First-principles data

crystal	space group	system	theory	remark	result
ZnFe<sub>6</sub>Ge	P4/mmm	(001) in-plane biaxial strain of -0.8%	OFR2	-	density of states within about 0.2 eV of the Fermi level 0.441 states/eV per atom; spin polarisation near the Fermi level -45.13 %; largest spin moment on one atom 2.505 μB
AlGa<sub>2</sub>InO<sub>6</sub>	R-3	-	PET-OMat-S+D3(BJ) (machine-learned potential)	-	volume 10.7 Å³ per atom
tin telluride	Pnma	at a pressure of 4 GPa	LDA	-	lowest optical phonon at the zone centre (negative if imaginary) 26.97 cm⁻¹
ZnAl2SnN4	I-42m	-	PET-MAD-S 1.6 (machine-learned potential)	-	lowest optical phonon at the zone centre (negative if imaginary) 176.8 cm⁻¹
GeSi<sub>6</sub>C	R3m	at a pressure of 5 GPa	PBEsol	-	lowest optical phonon at the zone centre (negative if imaginary) 76.25 cm⁻¹
KTaN2	I-42d	-	MN12-L	-	mean electron mass 0.55 electron masses
PtIrW<sub>2</sub>	Cmmm	-	vdW-DF-cx	-	volume 14.9 Å³ per atom
Ta<sub>2</sub>W<sub>2</sub>C<sub>3</sub>	C2/m	-	PET-OMat-S (machine-learned potential)	without LO-TO splitting	top optical phonon 714 cm⁻¹